{"formula": "Fe8Pt", "sg": "I4/mmm", "xc": "EAM (force field)", "shear modulus (VRH average) [GPa]": 85.96, "Young's modulus E in the Hill approximation [GPa]": 224.8, "second-order elastic constant C11 [GPa]": 259.3, "second-order elastic constant C12 [GPa]": 161.4, "second-order elastic constant C13 [GPa]": 163.8, "second-order elastic constant C33 [GPa]": 257.6}
{"formula": "Mn3SiGe", "sg": "R-3m", "xc": "PET-OMat-S (machine-learned potential)", "shear modulus (VRH average) [GPa]": 77.70, "Young's modulus E in the Hill approximation [GPa]": 195.5, "second-order elastic constant C11 [GPa]": 284.6, "second-order elastic constant C12 [GPa]": 128.8, "second-order elastic constant C13 [GPa]": 43.65, "second-order elastic constant C33 [GPa]": 236.6}
{"formula": "Mn4FeNi5", "sg": "P4/mmm", "xc": "PET-OMat-S (machine-learned potential)", "shear modulus (VRH average) [GPa]": 48.09, "Young's modulus E in the Hill approximation [GPa]": 130.3, "second-order elastic constant C11 [GPa]": 201.6, "second-order elastic constant C12 [GPa]": 93.03, "second-order elastic constant C13 [GPa]": 156.0, "second-order elastic constant C33 [GPa]": 189.5}
{"formula": "Li2CdSiTe3Se", "sg": "Cm", "xc": "DFT-PBEsol", "shear modulus (VRH average) [GPa]": 11.65, "Young's modulus E in the Hill approximation [GPa]": 31.07, "maximum zone-centre vibrational frequency of the computational cell [cm^-1]": 400.1, "excess enthalpy over a mechanical mixture of I-42m Li2CdSiSe4 and I-42m Li2CdSiTe4 [meV/atom]": 3.473, "Poisson's ratio (Voigt–Reuss–Hill average)": 0.334, "polycrystalline longitudinal sound velocity [km/s]": 3.193}
{"formula": "AlGa5PAs2Sb3", "sg": "Cm", "xc": "MACE-MPA-0 (machine-learned potential)", "shear modulus (VRH average) [GPa]": 29.04, "Young's modulus E in the Hill approximation [GPa]": 74.04, "maximum zone-centre vibrational frequency of the computational cell [cm^-1]": 333.8, "excess enthalpy over a mechanical mixture of Cm Ga6PAs2Sb3 and Cm Al6PAs2Sb3 [meV/atom]": 4.739, "Poisson's ratio (Voigt–Reuss–Hill average)": 0.275, "Vickers hardness (empirical model) [GPa]": 4.386}
{"formula": "Bi3SbS2Se4", "sg": "Pm", "xc": "rVV10", "shear modulus (VRH average) [GPa]": 21.77, "Young's modulus E in the Hill approximation [GPa]": 54.76, "maximum zone-centre vibrational frequency of the computational cell [cm^-1]": 206.7, "excess enthalpy over a mechanical mixture of R-3m Bi2SSe2 and R-3m Sb2SSe2 [meV/atom]": 0.723, "Poisson's ratio (Voigt–Reuss–Hill average)": 0.258}
{"formula": "Ba4Ca5Se3Te6", "sg": "C2", "xc": "PET-MAD-S 1.6 (machine-learned potential)", "shear modulus (VRH average) [GPa]": 21.88, "Young's modulus E in the Hill approximation [GPa]": 55.18, "maximum zone-centre vibrational frequency of the computational cell [cm^-1]": 211.1, "excess enthalpy over a mechanical mixture of P-3m1 Ca3SeTe2 and P-3m1 Ba3SeTe2 [meV/atom]": 46.21, "Poisson's ratio (Voigt–Reuss–Hill average)": 0.261, "polycrystalline longitudinal sound velocity [km/s]": 3.831}
{"formula": "Pu4SbP3", "sg": "Pm-3m", "xc": "PET-OMat-S (machine-learned potential)", "shear modulus (VRH average) [GPa]": 43.66, "Young's modulus E in the Hill approximation [GPa]": 107.8, "maximum zone-centre vibrational frequency of the computational cell [cm^-1]": 205.2, "excess enthalpy over a mechanical mixture of Fm-3m PuSb and Fm-3m PuP [meV/atom]": 118.4, "Poisson's ratio (Voigt–Reuss–Hill average)": 0.234, "polycrystalline longitudinal sound velocity [km/s]": 3.551}
{"formula": "TiSi4C5", "sg": "Cm", "xc": "GFN1-xTB (tight binding)", "shear modulus (VRH average) [GPa]": 98.15, "Young's modulus E in the Hill approximation [GPa]": 250.4, "Poisson's ratio (Voigt–Reuss–Hill average)": 0.276}
{"formula": "ordered TiIrSi0.5Ge0.5", "sg": "P-6m2", "xc": "PET-MAD-S 1.6 (machine-learned potential)", "shear modulus (VRH average) [GPa]": 64.27, "Young's modulus E in the Hill approximation [GPa]": 171.1, "second-order elastic constant C11 [GPa]": 319.8, "second-order elastic constant C12 [GPa]": 219.6, "second-order elastic constant C13 [GPa]": 52.74, "second-order elastic constant C33 [GPa]": 279.5}
{"formula": "TiCu2Al", "sg": "P63/mmc", "xc": "EAM (force field)", "shear modulus (VRH average) [GPa]": 18.91, "Young's modulus E in the Hill approximation [GPa]": 52.48, "second-order elastic constant C11 [GPa]": 109.3, "second-order elastic constant C12 [GPa]": 85.78, "second-order elastic constant C13 [GPa]": 45.80, "second-order elastic constant C33 [GPa]": 129.0}
{"formula": "RhPdNiAl", "sg": "F-43m", "xc": "SevenNet-l3i5 (machine-learned potential)", "shear modulus (VRH average) [GPa]": 35.15, "Young's modulus E in the Hill approximation [GPa]": 99.62, "second-order elastic constant C11 [GPa]": 206.7, "second-order elastic constant C12 [GPa]": 196.1, "second-order elastic constant C44 [GPa]": 93.32, "Poisson's ratio (Voigt–Reuss–Hill average)": 0.417}
{"formula": "Ga5Al2N5As2", "sg": "Cm", "xc": "PET-MAD-S 1.6 (machine-learned potential)", "shear modulus (VRH average) [GPa]": 77.98, "Young's modulus E in the Hill approximation [GPa]": 197.4, "maximum zone-centre vibrational frequency of the computational cell [cm^-1]": 685.9, "Poisson's ratio (Voigt–Reuss–Hill average)": 0.266, "Vickers hardness (empirical model) [GPa]": 11.77, "polycrystalline longitudinal sound velocity [km/s]": 6.729}
{"formula": "Ti5Pt3", "sg": "Cmmm", "xc": "MACE-MPA-0 (machine-learned potential)", "shear modulus (VRH average) [GPa]": 30.76, "Young's modulus E in the Hill approximation [GPa]": 87.02, "maximum zone-centre vibrational frequency of the computational cell [cm^-1]": 237.1, "Poisson's ratio (Voigt–Reuss–Hill average)": 0.414, "polycrystalline longitudinal sound velocity [km/s]": 4.422, "S-wave velocity of the polycrystalline material [km/s]": 1.692}
{"formula": "Ti2Al3", "sg": "I4/mmm", "xc": "EAM (force field)", "remark": "doubtful: it relaxed to a cell whose proportions differ from the given one's by over 8%", "shear modulus (VRH average) [GPa]": 47.70, "Young's modulus E in the Hill approximation [GPa]": 125.4, "second-order elastic constant C11 [GPa]": 159.9, "second-order elastic constant C12 [GPa]": 70.00, "second-order elastic constant C13 [GPa]": 103.1, "second-order elastic constant C33 [GPa]": 148.3}
{"formula": "ordered K0.25Rb0.75LiTe", "sg": "I4mm", "xc": "PET-OMat-S (machine-learned potential)", "shear modulus (VRH average) [GPa]": 10.75, "Young's modulus E in the Hill approximation [GPa]": 26.86, "maximum zone-centre vibrational frequency of the computational cell [cm^-1]": 309.8, "excess enthalpy over a mechanical mixture of P4/nmm RbLiTe and P4/nmm KLiTe [meV/atom]": 1.881, "Poisson's ratio (Voigt–Reuss–Hill average)": 0.249, "polycrystalline longitudinal sound velocity [km/s]": 3.006}